DFT results

1. cubic strontium tin oxide (space group Pm$\bar{3}$m): hybrid DFT (HSE06) HSE06 Fermi surface complexity factor for electrons 1, m$_{e}$* (HSE06, lightest direction) 0.24 m₀, effective mass m* of electrons along the axis of largest mass from the HSE06 hybrid functional 0.24 m₀, assured electron complexity factor (HSE06) 1, assured electron density-of-states effective mass (HSE06) 0.23 m₀, smallest HSE06 direct gap between the first and second conduction bands near the band edge (up to 5 eV) 3.66 eV